Computed values

formula; case; functional; remark; ¹⁷O quadrupole coupling C_Q (eQV_zz/h) [MHz]
amorphous form of InGaZnO4; "O atom (bonded to 3 In and 1 Ga; 3.56 Å from the defect) at an O vacancy holding one H (charge -1; as H on metal; the missing O was bonded to 1 In, 1 Ga and 1 Zn; nearest metals In at 1.5 Å, Ga at 1.6 Å, Ga at 2.6 Å, Ga at 3.5 Å and Ga at 3.6 Å)"; LAK on r2SCAN geometries; "such values missed their lab check; a learned potential made the glass; the structure isn't a minimum in HSE06; metals trap two of the electrons, and in HSE06 such forms are almost never as stable as charge +1"; -2.17